Relaxed structures from a DFT study of these cases, among others:
- the reaction Al(NMe2)2* + F* + HNMe2(g) → Al(NMe2)3* + HF(g) at a top Al atom (originally bonded to 3 F and 3 O) on fluorinated α-Al2O3(0001), with 10.2 F per nm²
- the reaction Al(NMe2)3* → Al vacancy + Al(NMe2)3(g) at a top Al atom (originally bonded to 3 F and 3 O) on fluorinated α-Al2O3(0001), with 10.2 F per nm²
- the reaction Al* + 3 F* → Al vacancy + AlF3(g) at a top Al atom (originally bonded to 3 F and 3 O) on fluorinated α-Al2O3(0001), with 10.2 F per nm²
- the reaction Al* + 3 F* + 3 HNMe2(g) → Al vacancy + Al(NMe2)3(g) + 3 HF(g) at a top Al atom (originally bonded to 3 F and 3 O) on fluorinated α-Al2O3(0001), with 10.2 F per nm²
- gaseous Al(NMe2)3
- the reaction Al(NMe2)2* + F* + Ga(NMe2)3(g) → Al(NMe2)3* + GaF(NMe2)2(g) at a top Al atom (originally bonded to 3 F and 3 O) on fluorinated α-Al2O3(0001), with 10.2 F per nm²
- the reaction Al* + 3 F* + 3 Ga(NMe2)3(g) → Al vacancy + Al(NMe2)3(g) + 3 GaF(NMe2)2(g) at a top Al atom (originally bonded to 3 F and 3 O) on fluorinated α-Al2O3(0001), with 10.2 F per nm²
- a top Al atom (originally bonded to 3 F and 3 O) carrying 2 NMe2 (the surface has 2 F fewer) on fluorinated α-Al2O3(0001), with 10.2 F per nm²

They can include metastable forms and reference structures, such as a clean host or a free molecule. Learned potentials proposed many of the starting structures, and made any amorphous part.

A slab (Al56C6F25H18N3O70), relaxed in r2SCAN+rVV10 with the first 42 atoms held:
178
Lattice="12.5758 0 0 -6.2879 10.891 0 0 0 30" pbc="T T F"
F 8.126 1.446 6.001
F 3.639 3.002 6.001
F -0.848 4.56 6
F 7.23 6.113 6.001
F 2.74 7.672 6
F -1.755 9.225 6
F 6.331 10.783 6
Al 0.031 0.167 7.603
Al 8.114 1.724 7.604
Al 3.624 3.28 7.603
Al -0.867 4.836 7.604
Al 7.217 6.391 7.604
Al 2.726 7.947 7.604
Al -1.766 9.503 7.603
F 8.436 0.029 8.319
F 3.944 1.584 8.319
F -0.547 3.14 8.318
F 7.538 4.697 8.318
F 3.046 6.253 8.318
F -1.445 7.808 8.318
F 6.639 9.364 8.318
O 11.106 0.622 8.385
O 1.325 1.072 8.357
O 6.614 2.178 8.385
O 9.409 2.628 8.357
O 2.123 3.734 8.385
O 4.918 4.184 8.357
O -2.368 5.29 8.385
O 0.427 5.74 8.357
O 5.716 6.846 8.385
O -4.065 7.295 8.357
O 1.225 8.402 8.385
O 4.02 8.852 8.357
O -3.267 9.957 8.384
O -0.472 10.407 8.357
Al 5.508 1.033 9.221
Al 1.017 2.589 9.221
Al 9.102 4.145 9.221
Al 4.61 5.701 9.221
Al 0.118 7.257 9.221
Al -4.372 8.813 9.221
Al 3.712 10.369 9.221
Al 2.67 0.475 9.544
Al 10.746 2.027 9.539
Al 1.765 5.134 9.546
Al -2.728 6.694 9.538
Al 5.364 8.25 9.533
Al 0.867 9.81 9.541
Al 6.25 3.579 9.552
O 6.992 7.891 10.446
O 4.3 0.114 10.475
O 6.815 0.52 10.495
O 9.609 0.904 10.47
O -0.204 1.674 10.465
O 2.322 2.087 10.491
O 5.119 2.452 10.491
O 7.878 3.221 10.467
O 10.411 3.637 10.487
O 0.62 4.013 10.484
O 3.383 4.777 10.468
O 5.914 5.197 10.476
O 8.717 5.567 10.469
O -1.101 6.334 10.472
O 1.421 6.749 10.494
O 4.224 7.123 10.459
O -3.055 8.306 10.475
O -0.264 8.684 10.477
O 2.493 9.443 10.465
O 5.015 9.862 10.475
O -4.75 10.246 10.461
Al 0.02 0.012 11.286
Al 8.085 1.567 11.302
Al 3.601 3.121 11.326
Al -0.899 4.681 11.304
Al 7.197 6.239 11.294
Al 2.722 7.785 11.284
Al -1.782 9.351 11.287
Al 0.882 2.597 11.818
Al 8.939 4.165 11.822
Al 4.491 5.686 11.809
Al -0.005 7.243 11.818
Al -4.474 8.815 11.804
Al 3.599 10.359 11.797
Al 5.363 1.049 11.872
O 11.182 0.496 12.606
O 9.193 2.524 12.633
O 4.687 4.051 12.63
O 7.428 4.805 12.638
O -2.306 5.15 12.648
O 2.98 6.365 12.646
O 5.773 6.739 12.604
O 8.307 7.167 12.612
O 1.285 8.292 12.635
O 3.798 8.7 12.634
O 6.575 9.471 12.57
O -3.169 9.849 12.603
O 8.395 0.144 12.654
O 1.077 0.979 12.661
O 3.838 1.663 12.707
O 6.692 2.045 12.672
O -0.645 3.218 12.715
O 2.17 3.612 12.652
O 0.207 5.58 12.658
O -1.496 7.909 12.66
O -0.664 10.283 12.71
Al 10.742 2.047 13.503
Al 5.476 8.338 13.508
Al 0.975 9.9 13.523
Al 1.854 5.233 13.555
Al -2.671 6.794 13.599
Al 2.635 0.524 13.664
Al 6.289 3.668 13.658
Al 8.057 1.633 13.924
Al 3.543 3.096 13.934
Al -1.035 4.653 13.912
Al 7.109 6.236 13.886
Al 2.612 7.783 13.886
Al -1.879 9.337 13.866
Al 6.276 10.838 13.89
F 8.726 5.707 14.621
O 5.081 9.716 14.626
F 7 0.398 14.711
O 5.98 5.15 14.745
O 1.485 6.652 14.726
O 6.795 7.77 14.715
O -2.968 8.224 14.731
O -4.788 10.422 14.748
F -2.23 10.822 14.741
O 9.607 1.133 14.828
O 2.395 2.012 14.828
F 5.085 2.746 14.752
O 7.694 3.141 14.777
F 0.57 4.112 14.803
O 3.16 4.647 14.765
O -1.294 6.18 14.781
F 4.136 7.238 14.835
F -0.321 8.839 14.834
O 2.28 9.307 14.785
O -0.508 1.474 14.854
O 10.515 3.517 14.964
Al 3.615 10.308 15.306
Al 0.856 2.44 15.442
Al -4.507 8.792 15.412
Al 4.468 5.547 15.493
Al -0.014 7.136 15.469
Al 8.867 4.02 15.762
Al 10.735 1.891 16.289
H 7.652 1.414 16.737
H 6.325 10.4 16.753
H -0.642 4.724 16.945
F 8.353 5.168 16.877
N 4.259 10.847 17.016
N 0.003 2.688 17.109
F 4.366 5.752 17.124
F 0.025 7.309 17.106
F -4.476 8.858 17.072
N 9.274 2.742 17.221
H 5.365 9.033 17.293
H 1.057 4.533 17.418
C 5.496 10.114 17.388
C 7.943 2.134 17.496
H 7.184 2.923 17.515
C 0.048 4.12 17.53
H 2.254 10.681 17.76
H 0.986 0.929 17.852
C 3.279 10.543 18.092
C 0.686 1.919 18.188
H -2.229 4.252 18.285
H 3.388 9.495 18.385
H 5.761 10.326 18.426
H 7.936 1.65 18.473
H 1.587 2.452 18.504
C 9.656 3.44 18.474
H -0.224 4.212 18.582
H 8.774 3.892 18.926
H 9.736 0.268 18.979
H 0.034 1.814 19.059
H 10.1 2.74 19.192

A slab (Al56C6F25H18N3O70), relaxed in r2SCAN+rVV10 with the first 42 atoms held:
178
Lattice="12.5758 0 0 -6.2879 10.891 0 0 0 30" pbc="T T F"
F 8.126 1.446 6.001
F 3.639 3.002 6.001
F -0.848 4.56 6
F 7.23 6.113 6.001
F 2.74 7.672 6
F -1.755 9.225 6
F 6.331 10.783 6
Al 0.031 0.167 7.603
Al 8.114 1.724 7.604
Al 3.624 3.28 7.603
Al -0.867 4.836 7.604
Al 7.217 6.391 7.604
Al 2.726 7.947 7.604
Al -1.766 9.503 7.603
F 8.436 0.029 8.319
F 3.944 1.584 8.319
F -0.547 3.14 8.318
F 7.538 4.697 8.318
F 3.046 6.253 8.318
F -1.445 7.808 8.318
F 6.639 9.364 8.318
O 11.106 0.622 8.385
O 1.325 1.072 8.357
O 6.614 2.178 8.385
O 9.409 2.628 8.357
O 2.123 3.734 8.385
O 4.918 4.184 8.357
O -2.368 5.29 8.385
O 0.427 5.74 8.357
O 5.716 6.846 8.385
O -4.065 7.295 8.357
O 1.225 8.402 8.385
O 4.02 8.852 8.357
O -3.267 9.957 8.384
O -0.472 10.407 8.357
Al 5.508 1.033 9.221
Al 1.017 2.589 9.221
Al 9.102 4.145 9.221
Al 4.61 5.701 9.221
Al 0.118 7.257 9.221
Al -4.372 8.813 9.221
Al 3.712 10.369 9.221
Al 2.67 0.475 9.543
Al 10.746 2.028 9.539
Al 1.765 5.134 9.545
Al -2.728 6.694 9.537
Al 5.364 8.249 9.532
Al 0.867 9.81 9.541
Al 6.25 3.579 9.551
O 6.992 7.891 10.447
O 4.3 0.114 10.475
O 6.815 0.52 10.495
O 9.609 0.904 10.469
O -0.205 1.674 10.465
O 2.322 2.087 10.491
O 5.119 2.453 10.49
O 7.878 3.221 10.467
O 10.411 3.637 10.487
O 0.62 4.013 10.484
O 3.383 4.777 10.468
O 5.914 5.197 10.476
O 8.717 5.567 10.469
O -1.101 6.334 10.473
O 1.421 6.749 10.494
O 4.224 7.124 10.459
O -3.055 8.306 10.476
O -0.264 8.684 10.477
O 2.493 9.443 10.466
O 5.015 9.862 10.475
O -4.75 10.246 10.461
Al 0.019 0.012 11.286
Al 8.085 1.567 11.302
Al 3.601 3.121 11.326
Al -0.899 4.682 11.303
Al 7.197 6.239 11.294
Al 2.722 7.784 11.284
Al -1.782 9.351 11.287
Al 0.883 2.597 11.818
Al 8.939 4.165 11.821
Al 4.491 5.686 11.809
Al -0.005 7.243 11.818
Al -4.474 8.815 11.804
Al 3.599 10.359 11.796
Al 5.363 1.049 11.872
O 11.182 0.496 12.606
O 9.193 2.524 12.633
O 4.687 4.051 12.629
O 7.429 4.805 12.638
O -2.306 5.15 12.647
O 2.98 6.365 12.646
O 5.773 6.739 12.605
O 8.308 7.167 12.612
O 1.285 8.292 12.635
O 3.798 8.7 12.635
O 6.575 9.471 12.57
O -3.169 9.849 12.603
O 8.395 0.144 12.654
O 1.077 0.979 12.661
O 3.838 1.663 12.707
O 6.692 2.045 12.672
O -0.644 3.218 12.716
O 2.17 3.612 12.653
O 0.207 5.58 12.657
O -1.496 7.909 12.66
O -0.664 10.283 12.71
Al 10.742 2.048 13.503
Al 5.476 8.338 13.507
Al 0.974 9.9 13.523
Al 1.854 5.233 13.555
Al -2.671 6.794 13.599
Al 2.635 0.524 13.664
Al 6.289 3.668 13.658
Al 8.057 1.632 13.923
Al 3.543 3.097 13.934
Al -1.035 4.653 13.912
Al 7.109 6.236 13.886
Al 2.612 7.783 13.886
Al -1.879 9.337 13.866
Al 6.275 10.837 13.89
F 8.726 5.707 14.621
O 5.081 9.715 14.626
F 7 0.397 14.711
O 5.98 5.15 14.745
O 1.485 6.652 14.726
O 6.795 7.77 14.715
O -2.968 8.224 14.731
O -4.788 10.422 14.749
F -2.23 10.822 14.741
O 9.607 1.133 14.828
O 2.395 2.012 14.828
F 5.084 2.746 14.752
O 7.693 3.14 14.777
F 0.57 4.113 14.804
O 3.159 4.647 14.765
O -1.294 6.18 14.781
F 4.136 7.239 14.835
F -0.321 8.84 14.835
O 2.28 9.306 14.785
O -0.508 1.474 14.853
O 10.516 3.517 14.963
Al 3.614 10.307 15.304
Al 0.857 2.441 15.44
Al -4.507 8.792 15.412
Al 4.468 5.547 15.492
Al -0.015 7.136 15.468
Al 8.867 4.02 15.76
Al 10.736 1.888 16.288
H 7.656 1.415 16.738
H 6.323 10.394 16.748
F 8.347 5.165 16.876
H -0.634 4.72 16.957
N 4.258 10.844 17.015
N 0.007 2.683 17.108
F 4.366 5.753 17.123
F 0.022 7.308 17.106
F -4.475 8.86 17.072
N 9.278 2.744 17.22
H 5.363 9.03 17.296
H 1.061 4.523 17.438
C 5.496 10.112 17.387
C 7.949 2.134 17.499
H 7.189 2.922 17.522
C 0.051 4.11 17.542
H 1.011 0.924 17.822
H 2.254 10.677 17.758
C 3.279 10.539 18.09
C 0.7 1.905 18.174
H -2.253 4.284 18.27
H 3.388 9.491 18.382
H 5.764 10.326 18.423
H 7.945 1.647 18.473
H 1.595 2.442 18.499
C 9.663 3.448 18.47
H -0.228 4.194 18.592
H 8.777 3.869 18.942
H 9.735 0.263 18.978
H 0.05 1.775 19.044
H 10.145 2.759 19.175
